## cubic cadmium oxide (No. 223), (111) facet, 3.6 Å film
DFT (LDA) results
CBM depth below vacuum: 4.62 eV

## K2CaBr4, (100) film, about 12 Å thick (on the ordered crystal's own axes)
rev-vdW-DF2 results
CBM depth below vacuum: 2.17 eV